First-principles data

r2SCAN on r2SCAN+rVV10 geometries gives intact adsorbed SiMe3(NHSiMe3) on clean amorphous InGaZnO₄ surface (surface concentration Γ = 0.86 nm⁻²) (remark: one small patch, and a learned potential made the glass; a bond of the surface opens) a shift of the vacuum level by the adsorbate (relative to the adsorbate-free surface) of -1.09 eV.
r2SCAN on r2SCAN+rVV10 geometries gives reacted F2 (split into F (on Si) and HF (with H from the slab, with no bond to the surface)) on OH/4H-SiC(0001) (1 OH on every top-layer Si) (surface concentration Γ = 1.02 nm⁻²) (remark: an idealized termination; other products may be lower) a shift of the vacuum level by the adsorbate (relative to the adsorbate-free surface) of 0.66 eV.
r2SCAN on r2SCAN+rVV10 geometries gives reacted H2S (split into SH (on Al) and H (on O)) on clean α-Al₂O₃(0001) (surface concentration Γ = 0.73 nm⁻²) (remark: other products may be lower) a shift of the vacuum level by the adsorbate (relative to the adsorbate-free surface) of 0.57 eV.
r2SCAN on r2SCAN+rVV10 geometries predicts that intact adsorbed HfCl4 on β-Si3N4(0001) with 6.0 NH2 and 6.0 NH per nm² (coverage 0.67 per nm²) has a shift of the vacuum level by the adsorbate (relative to the adsorbate-free surface) of 1.34 eV.
r2SCAN on r2SCAN+rVV10 geometries predicts that the adsorbed product of the step O-H* + SiMe3(NMe2) → O-SiMe3* + HNMe2 on hydroxylated (001) face of monoclinic-phase HfO₂ bearing 7.6 bridging OH groups per square nanometer (surface concentration Γ = 0.95 nm⁻²) (remark: the product may have lower forms) has a shift of the vacuum level by the adsorbate (relative to the adsorbate-free surface) of -0.17 eV.
r2SCAN on r2SCAN+rVV10 geometries gives intact adsorbed EtSH on pristine AlN(10-10) (surface concentration Γ = 1.08 nm⁻²) (remark: at best metastable, as a reacted form is lower) a shift of the vacuum level by the adsorbate (relative to the adsorbate-free surface) of -0.88 eV.
r2SCAN on r2SCAN+rVV10 geometries predicts that the adsorbed product of the step O-H* + SiMe2(NMe2)2 → O-SiMe2(NMe2)* + HNMe2 on a-SiO₂ with OH coverage of 4.1 nm⁻² (surface concentration Γ = 0.69 nm⁻²) (remark: one small patch, and a learned potential made the glass; the surface is metastable, as it has a lower form; the product may have lower forms) has a shift of the vacuum level by the adsorbate (relative to the adsorbate-free surface) of -0.40 eV.
r2SCAN on r2SCAN+rVV10 geometries gives the adsorbed product of the step (O)2Zr(NMe2)2* + H2O → (O)2Zr(NMe2)(OH)* + HNMe2 (earlier: Zr(NMe2)4 binds at O-H and loses NMe2 as HNMe2, then the grafted group loses NMe2 as HNMe2 to another O-H) on hydroxylated (-111) face of monoclinic-phase ZrO₂ bearing 4.5 bridging OH groups per square nanometer (surface concentration Γ = 0.75 nm⁻²) (remark: the product may have lower forms) a shift of the vacuum level by the adsorbate (relative to the adsorbate-free surface) of -0.03 eV.